Simulation summary

- RaBa$_3$Nb$_2$O$_9$ (P6$_3$/m, hexagonal): HSE06 calculated energy gap 5.14 eV